DFT results

Crystal  Space group  Method  Remark  Result  experiment
Fe3Pt2Ni3  P-4m2  MACE-MPA-0 (machine-learned potential)  -  G_VRH 90.97 GPa; aggregate Young's modulus Y (VRH) 237.8 GPa; elastic stiffness c11 287.0 GPa; elastic stiffness c12 172.8 GPa; elastic stiffness c13 164.6 GPa; elastic stiffness c33 269.1 GPa  -
orthorhombic Fe2PdPt  Pmmm  EAM (force field)  -  G_VRH 57.72 GPa; aggregate Young's modulus Y (VRH) 157.0 GPa; isotropic Poisson ratio (VRH) 0.360; longitudinal wave velocity of the polycrystalline aggregate 4.475 km s⁻¹; vt (polycrystal) 2.092 km s⁻¹; Debye temperature derived from elastic moduli 298.2 K  -
monoclinic PtS2Se2Sn  Pm  PBE+D3(BJ)  -  G_VRH 28.48 GPa; aggregate Young's modulus Y (VRH) 70.73 GPa; isotropic Poisson ratio (VRH) 0.242  -
rhombohedral AsCdIZn  R3m  DFT (PBEsol)  doubtful  G_VRH 6.76 GPa; aggregate Young's modulus Y (VRH) 18.84 GPa; elastic stiffness c11 59.18 GPa; elastic stiffness c12 49.23 GPa; elastic stiffness c13 11.53 GPa; elastic stiffness c33 33.23 GPa  -
monoclinic Cl8HfZr  P2  MACE-MPA-0+D3(BJ) (machine-learned potential)  -  G_VRH 7.35 GPa; aggregate Young's modulus Y (VRH) 18.67 GPa; highest zone-center phonon frequency of the computed cell 388.2 cm⁻¹; HfCl4–ZrCl4 mixing energy (P-1 endmembers as reference) -1.254 meV/atom; isotropic Poisson ratio (VRH) 0.271  -
Y2Sc2AlInN6  P2/m  MACE-MPA-0 (machine-learned potential)  -  G_VRH 108.0 GPa; aggregate Young's modulus Y (VRH) 270.2 GPa; highest zone-center phonon frequency of the computed cell 628.0 cm⁻¹; isotropic Poisson ratio (VRH) 0.252; longitudinal wave velocity of the polycrystalline aggregate 7.694 km s⁻¹; vt (polycrystal) 4.433 km s⁻¹  -
trigonal copper indium telluride (CuInTe2)  P3m1  PET-MAD-S 1.6 (machine-learned potential)  -  G_VRH 17.17 GPa; aggregate Young's modulus Y (VRH) 45.73 GPa; elastic stiffness c11 72.23 GPa; elastic stiffness c12 35.90 GPa; elastic stiffness c13 25.20 GPa; elastic stiffness c33 90.65 GPa  CuInTe2 (chalcopyrite, I-42d): Young's modulus 64 GPa (ultrasound)
monoclinic N2ScY  C2/m  DFT (PBEsol)  -  G_VRH 137.9 GPa; aggregate Young's modulus Y (VRH) 330.9 GPa  -
tetragonal Al8CuMo2Ni  P4/mmm  SevenNet-l3i5 (machine-learned potential)  -  G_VRH 45.06 GPa; aggregate Young's modulus Y (VRH) 119.2 GPa; highest zone-center phonon frequency of the computed cell 405.5 cm⁻¹; MoCuAl4–MoNiAl4 mixing energy (I4/mmm endmembers as reference) -1.135 meV/atom  -
monoclinic Cd2Mg4O7Zn  Cm  SevenNet-l3i5 (machine-learned potential)  -  G_VRH 67.18 GPa; aggregate Young's modulus Y (VRH) 174.5 GPa; highest zone-center phonon frequency of the computed cell 551.1 cm⁻¹; Mg4Zn3O7–Mg4Cd3O7 mixing energy (C2/m endmembers as reference) 14.29 meV/atom; isotropic Poisson ratio (VRH) 0.299; longitudinal wave velocity of the polycrystalline aggregate 6.590 km s⁻¹  -
cubic AuSbTa6  Pm-3  SevenNet-0 (machine-learned potential)  doubtful: the cell is unstable against strain in DFT  G_VRH 62.51 GPa; aggregate Young's modulus Y (VRH) 171.2 GPa; isotropic Poisson ratio (VRH) 0.369; longitudinal wave velocity of the polycrystalline aggregate 4.371 km s⁻¹; vt (polycrystal) 1.992 km s⁻¹; Debye temperature derived from elastic moduli 252.7 K  -
hexagonal Mo3N4Ti  P6_3/mmc  MACE-MPA-0 (machine-learned potential)  -  G_VRH 177.5 GPa; aggregate Young's modulus Y (VRH) 461.5 GPa; elastic stiffness c11 606.6 GPa; elastic stiffness c12 259.6 GPa; elastic stiffness c13 247.1 GPa; elastic stiffness c33 752.6 GPa  -
monoclinic LaNb2O8Y  P2  MACE-MPA-0 (machine-learned potential)  -  G_VRH 55.18 GPa; aggregate Young's modulus Y (VRH) 145.8 GPa; highest zone-center phonon frequency of the computed cell 750.4 cm⁻¹; isotropic Poisson ratio (VRH) 0.321; longitudinal wave velocity of the polycrystalline aggregate 6.131 km s⁻¹; vt (polycrystal) 3.145 km s⁻¹  -
monoclinic Cd4Se5Zn  Cm  PET-OMAD-S (machine-learned potential)  -  G_VRH 16.94 GPa; aggregate Young's modulus Y (VRH) 45.95 GPa; highest zone-center phonon frequency of the computed cell 208.3 cm⁻¹; isotropic Poisson ratio (VRH) 0.356; longitudinal wave velocity of the polycrystalline aggregate 3.673 km s⁻¹; vt (polycrystal) 1.736 km s⁻¹  -
GaAl4P5  R3m  PET-OMAD-S (machine-learned potential)  -  G_VRH 43.19 GPa; aggregate Young's modulus Y (VRH) 110.2 GPa; elastic stiffness c11 148.3 GPa; elastic stiffness c12 53.34 GPa; elastic stiffness c13 44.18 GPa; elastic stiffness c33 157.1 GPa  -
orthorhombic Mg4O5Zn  Immm  SevenNet-l3i5 (machine-learned potential)  -  G_VRH 90.37 GPa; aggregate Young's modulus Y (VRH) 225.2 GPa; isotropic Poisson ratio (VRH) 0.246; longitudinal wave velocity of the polycrystalline aggregate 8.062 km s⁻¹; vt (polycrystal) 4.678 km s⁻¹; Debye temperature derived from elastic moduli 723.3 K  -
zinc-blende aluminum arsenide  -  r2SCAN meta-GGA  -  G_VRH 45.21 GPa; aggregate Young's modulus Y (VRH) 113.3 GPa; elastic stiffness c11 117.6 GPa; elastic stiffness c12 56.12 GPa; elastic stiffness c44 58.54 GPa  shear modulus 44 GPa, Young's modulus 116 GPa, C11 120.5 GPa (cubic, 298 K), C12 57.2 GPa (zinc blende, 300 K), C44 57 GPa (zincblende, 298 K)
Pb6CdHgSe2Te6  Imm2  PET-OMat-S (machine-learned potential)  -  G_VRH 12.33 GPa; aggregate Young's modulus Y (VRH) 31.37 GPa; highest zone-center phonon frequency of the computed cell 134.4 cm⁻¹; Pb3HgSeTe3–Pb3CdSeTe3 mixing energy (Amm2 endmembers as reference) 0.106 meV/atom; isotropic Poisson ratio (VRH) 0.273; longitudinal wave velocity of the polycrystalline aggregate 2.310 km s⁻¹  -
monoclinic Al4GaInN6  Cm  MACE-MPA-0 (machine-learned potential)  -  G_VRH 96.97 GPa; aggregate Young's modulus Y (VRH) 244.9 GPa; highest zone-center phonon frequency of the computed cell 809.7 cm⁻¹; GaAl2N3–InAl2N3 mixing energy (Cmc21 endmembers as reference) 8.536 meV/atom; isotropic Poisson ratio (VRH) 0.263; Vickers hardness HV from an empirical formula 14.64 GPa  -
Mg2TiGeO6  R3  rigid-ion Morse (force field)  -  G_VRH 84.60 GPa; aggregate Young's modulus Y (VRH) 218.7 GPa; highest zone-center phonon frequency of the computed cell 830.8 cm⁻¹; MgGeO3–MgTiO3 mixing energy (R-3 endmembers as reference) 3.220 meV/atom; isotropic Poisson ratio (VRH) 0.292; longitudinal wave velocity of the polycrystalline aggregate 8.190 km s⁻¹  -
Sr2HfTiO6  Fm-3m  PBE+U  -  G_VRH 102.8 GPa; aggregate Young's modulus Y (VRH) 254.6 GPa; isotropic Poisson ratio (VRH) 0.238; longitudinal wave velocity of the polycrystalline aggregate 6.941 km s⁻¹; vt (polycrystal) 4.069 km s⁻¹; Debye temperature derived from elastic moduli 566.7 K  -
GeSiO4  P21/c  MACE-MPA-0 (machine-learned potential)  -  G_VRH 164.9 GPa; aggregate Young's modulus Y (VRH) 403.5 GPa  -
monoclinic BiSbTe3  P2/m  PET-OMat-S+D3(BJ) (machine-learned potential)  -  G_VRH 16.42 GPa; aggregate Young's modulus Y (VRH) 42.76 GPa  -
monoclinic AlCuF8K4  C2/m  SevenNet-l3i5 (machine-learned potential)  -  G_VRH 14.52 GPa; aggregate Young's modulus Y (VRH) 37.85 GPa  -
MnFe2  P-3m1  MEAM (force field)  -  G_VRH 78.56 GPa; aggregate Young's modulus Y (VRH) 201.5 GPa; elastic stiffness c11 273.5 GPa; elastic stiffness c12 96.53 GPa; elastic stiffness c13 84.85 GPa; elastic stiffness c33 313.1 GPa  -
monoclinic CdMg5S2Se4  Cm  MACE-MPA-0 (machine-learned potential)  -  G_VRH 16.80 GPa; aggregate Young's modulus Y (VRH) 45.08 GPa; highest zone-center phonon frequency of the computed cell 314.3 cm⁻¹; Cd3Se2S–Mg3Se2S mixing energy (Cmc21 endmembers as reference) 4.868 meV/atom; isotropic Poisson ratio (VRH) 0.342; longitudinal wave velocity of the polycrystalline aggregate 4.652 km s⁻¹  -
orthorhombic Co2CuNi  Pmm2  EAM (force field)  -  G_VRH 67.06 GPa; aggregate Young's modulus Y (VRH) 177.2 GPa; isotropic Poisson ratio (VRH) 0.321  -
monoclinic AlB2InSb4  Cm  PET-OMat-S (machine-learned potential)  -  G_VRH 28.35 GPa; aggregate Young's modulus Y (VRH) 72.39 GPa; isotropic Poisson ratio (VRH) 0.277; Vickers hardness HV from an empirical formula 4.281 GPa; longitudinal wave velocity of the polycrystalline aggregate 4.152 km s⁻¹; vt (polycrystal) 2.307 km s⁻¹  -
trigonal C2NNbZr2  P-3m1  PET-OMAD-S (machine-learned potential)  -  G_VRH 153.6 GPa; aggregate Young's modulus Y (VRH) 380.1 GPa; elastic stiffness c11 430.0 GPa; elastic stiffness c12 135.4 GPa; elastic stiffness c13 156.8 GPa; elastic stiffness c33 415.8 GPa  -
monoclinic Ge18PbSi  Pm  PET-MAD-S 1.6 (machine-learned potential)  -  G_VRH 34.05 GPa; aggregate Young's modulus Y (VRH) 85.57 GPa; highest zone-center phonon frequency of the computed cell 380.9 cm⁻¹; SiGe9–PbGe9 mixing energy (R3m endmembers as reference) -0.076 meV/atom; isotropic Poisson ratio (VRH) 0.257; longitudinal wave velocity of the polycrystalline aggregate 4.386 km s⁻¹  -
Sr2HfZrO6  P4/mmm  PET-OMat-S (machine-learned potential)  -  G_VRH 93.36 GPa; aggregate Young's modulus Y (VRH) 233.9 GPa; elastic stiffness c11 276.0 GPa; elastic stiffness c12 121.3 GPa; elastic stiffness c13 74.77 GPa; elastic stiffness c33 323.0 GPa  -
cubic Ga3InSb4  P-43m  DFT (PBEsol)  doubtful  G_VRH 16.74 GPa; aggregate Young's modulus Y (VRH) 45.09 GPa; highest zone-center phonon frequency of the computed cell 199.5 cm⁻¹; isotropic Poisson ratio (VRH) 0.347; Vickers hardness HV from an empirical formula 2.528 GPa; longitudinal wave velocity of the polycrystalline aggregate 3.569 km s⁻¹  -